Simulation summary

* orthorhombic Pd7Pt2In3 intermetallic (Fmmm): r2SCAN mean net atomic charge of Pd from Bader analysis -0.23 e, mean net atomic charge of Pt from Bader analysis -0.52 e, mean net atomic charge of In from Bader analysis 0.89 e
* NiTi2O5 (Cmcm): r2SCAN+U pressure derivative of the band gap -0.3 meV/GPa, calculated band gap volume deformation potential 0.06 eV, calculated volume deformation potential of the minimum direct band gap 0.06 eV, log-log slope of magnetic moment versus volume -0.01, bulk modulus 183 GPa